First-principles data

r²SCAN + Landauer transport run on O at the (202̄1)[12̄10] symmetric tilt boundary in hexagonal close-packed Ru, interstitial solute, N/A = 4.18 nm⁻² (remark: this method missed its lab check on pure metals' clean boundaries; may not be converged) finished: ΔγGB (specific resistance change from the clean GB) = 0.143 fΩ m², specific resistance = 0.609 fΩ m², average probability of electron reflection = 47.7 %, ballistic Landauer conductance per unit area = 0.7841 ×10¹⁵ S/m²
ωB97X-D3(BJ) run on reactant complex of the gas-phase protolysis Si(CH3)3(N(CH3)2) + HCl → SiCl(CH3)3 + HN(CH3)2, total electron spin 0 finished: scissile Si–N bond distance = 1.83 Å, silicon-nitrogen bond order from Mayer analysis for the bond that the reaction breaks = 0.83, scissile H–Cl bond distance = 1.71 Å, hydrogen-chlorine bond order from Mayer analysis for the bond that the reaction breaks = 0.52, Si–Cl separation for the bond created by the reaction = 3.67 Å, Si–Cl Mayer BO (bond made in the reaction) = 0.06
r²SCAN+rVV10 run on zinc blende AlN doped with Zr on 12.5% of cation sites, charge-compensated by cation vacancies on 4.17% of cation sites, σ = 0, single SQS configuration, Al₄₀Zr₆N₄₈ finished: V/N_cation = 21.79 Å^3
HISS run on a-In-Ga-Zn-O (In:Ga:Zn = 2:1:2) containing an H_i defect, 161-atom model no. 1, EF = E_CBM, chemical potential from ½H₂ (remark: a learned potential made the glass; the activation energy is too high, to judge by measurements) finished: E_f + Em (lowest formation energy, long-range migration barrier), q = +1 = 0.43 eV